vdW-DF3-opt1 run on AgAuZnSiTe₄ [I-4] finished: calculated band gap = 0.0 eV
HSE06 run on Al5N3PAs [R3m] finished: calculated band gap = 0.0 eV
r2SCAN run on Pb₆HgSTe₆ [R3m] finished: orientationally averaged effective hole mass (harmonic average) = 0.368 m₀
MACE-MPA-0 (machine-learned potential) run on FeCoGa [P6₃/mmc] finished: modulus of rigidity (Hill average) = 53.85 GPa, Hill Young's modulus E_H = 146.3 GPa, second-order elastic constant C11 = 309.7 GPa, second-order elastic constant C12 = 158.6 GPa, second-order elastic constant C13 = 79.71 GPa, second-order elastic constant C33 = 302.8 GPa